First-principles data

| formula | space group | case | method | remark | N_p↑ − N_p↓ in the atom's PAW sphere [electrons] |
|---|---|---|---|---|---|
| monoclinic hafnium oxide | P2₁/c, #14 | silicon–hydrogen defect pair (Si_Hf–Hᵢ), charge 0, spin 1/2, about C1 symmetry, nucleus: O with 3 Hf at 2.10 to 2.18 Å, 2.55 Å from the atom with the most spin | hybrid DFT (HSE06) | this charge is never the stable one | 0.023 |
| alpha-quartz SiO2 | P3221 | P on Si's site next to P on Si's site, charge +1, spin 1/2, about C1 symmetry, nucleus: O with 1 P at 1.60 Å and 1 Si at 1.64 Å, 1.6 Å from the atom with the most spin | hybrid DFT (HSE06) | this charge is never the stable one | 0.116 |
| sapphire (alumina) | - | magnesium replacing aluminum (Mg_Al), charge +1, spin 1, about C1 symmetry, nucleus: O with 4 Al at 1.88 to 2.04 Å, 6.87 Å from the atom with the most spin | hybrid DFT (HSE06) | - | 0.159 |
| baddeleyite (zirconia) | - | silicon replacing zirconium (Si_Zr), charge -1, spin 1/2, about C1 symmetry, nucleus: O with 3 Zr at 2.06 to 2.17 Å, 2.82 Å from the atom with the most spin | hybrid DFT (HSE06) | - | 0.009 |